Simulation summary

r2SCAN gives Au substituting for Cu in CeCu2In (Fm-3m) (1 in 16) a density of states within about 0.4 eV of the Fermi energy of 0.935 states/eV per atom.
HSE06 gives Al<sub>4</sub>Zr<sub>2</sub>C<sub>5</sub> (aluminum zirconium carbide) (No. 166) a density of states within about 0.4 eV of the Fermi energy of 0.115 states/eV per atom.
PBEsol gives Ga substituting for Ge (4-fold site) in Sr2MgRh4Ge3 (C222) (1 in 9) a density of states within about 0.4 eV of the Fermi energy of 0.408 states/eV per atom.
PBEsol gives a neutral Ir vacancy defect in intermetallic CrFe<sub>4</sub>Ir (No. 216) (24-atom host supercell) (remark: doubtful) a density of states within about 0.4 eV of the Fermi energy of 0.969 states/eV per atom, a DOS spin polarization near E<sub>F</sub> of 1.19 %, a total magnetization of the cell of 20.96 μB and a maximum atom-resolved spin moment of 2.125 μB.
HSE06 gives Pd substituting for Rh (site 1 of 3) in Zr3MoRh2 (P-3m1) (1 in 12) a density of states within about 0.4 eV of the Fermi energy of 0.427 states/eV per atom.
r2SCAN predicts that Mn substituting for Co in CoPtNi2Al4 (P4mm) (1 in 4) (remark: doubtful) has a density of states within about 0.4 eV of the Fermi energy of 0.407 states/eV per atom, a DOS spin polarization near E<sub>F</sub> of 9.20 %, a total magnetization of the cell of 0.750 μB and a maximum atom-resolved spin moment of 1.102 μB.
HSE06 gives GaIn<sub>6</sub>N<sub>2</sub>As<sub>5</sub> (No. 160) a density of states within about 0.4 eV of the Fermi energy of 0.070 states/eV per atom.
r2SCAN+SOC predicts that Cd on the Sn site in intermetallic Sc<sub>6</sub>PtSn<sub>2</sub> (No. 157) (site fraction 1/12) has a density of states within about 0.4 eV of the Fermi energy of 1.129 states/eV per atom.
r2SCAN predicts that a neutral Pt vacancy defect (site 1 of 5) in Pt<sub>5</sub>Ni<sub>3</sub>Si<sub>8</sub> (platinum nickel silicide) (No. 6) (32-atom host supercell) has a density of states within about 0.4 eV of the Fermi energy of 0.242 states/eV per atom.
rMS-RPBEl gives a neutral Mg vacancy defect (site 1 of 2) in intermetallic Mg<sub>2</sub>La (No. 194) (36-atom host supercell) a density of states within about 0.4 eV of the Fermi energy of 1.038 states/eV per atom.
r2SCAN predicts that neutral interstitial C in NbTi<sub>2</sub>CN<sub>2</sub> (No. 139) (30-atom host supercell) has a density of states within about 0.4 eV of the Fermi energy of 0.342 states/eV per atom.
PBEsol gives ZrNbTa<sub>2</sub>Si<sub>2</sub> (zirconium niobium tantalum silicide) (No. 99) a density of states within about 0.4 eV of the Fermi energy of 0.463 states/eV per atom.
HSE06+D3(BJ) predicts that Pb on the Sn site in NbSn<sub>2</sub>S<sub>6</sub> (niobium tin sulfide) (No. 12) (site fraction 1/12) (remark: doubtful: the cells may differ in a second way, such as a distortion that only some of them made, so their differences needn't come from the stated change) has a density of states within about 0.4 eV of the Fermi energy of 0.161 states/eV per atom.
TM predicts that Si on the C site in PbHf<sub>2</sub>C MAX phase (site fraction 1/8) has a density of states within about 0.4 eV of the Fermi energy of 0.392 states/eV per atom.
PBEsol predicts that intermetallic Co<sub>5</sub>IrPd<sub>6</sub> (No. 8) (dopants on mutually distant sites) has a density of states within about 0.4 eV of the Fermi energy of 1.140 states/eV per atom, a DOS spin polarization near E<sub>F</sub> of -38.54 %, a total magnetization of the cell of 23.59 μB, a maximum atom-resolved spin moment of 2.012 μB and an E(pair) − E(isolated defects) of 0.308 eV.
r2SCAN+SOC gives Na on the In site in beta-W-type InNb<sub>3</sub> (site fraction 1/8) a density of states within about 0.4 eV of the Fermi energy of 1.222 states/eV per atom.